{"formula": "Si", "sg": "Fd-3m", "case": "ordered Al-for-Si substitution (1 per 16 Si sites), neutral Si15Al cell of symmetry F-43m, in tension along [111], other stresses relaxed", "xc": "DFT-r2SCAN", "remark": "not checked against measurements; earlier instabilities weren't tested", "ideal tensile strength (first maximum of the true stress) [GPa]": 20.3, "engineering tensile strain at peak stress [%]": 18.8, "solute-induced relative change in the host's ideal strength in tension [%]": -4.9}
{"formula": "AlN", "sg": "P63mc", "case": "wurtzite structure, in tension along [2-1-13], other stresses relaxed", "xc": "HSE06 on r²SCAN geometries", "remark": "the same calculation in r2SCAN missed its lab check", "estimated ideal tensile strength σ_ideal at the r2SCAN peak-stress strain [GPa]": 46.6}